Crystal & Space group & Functional & DOS within ~0.2 eV of EF [states/eV per atom] \\
\hline
NbIrZn & P-62m & r2SCAN meta-GGA & 0.763 \\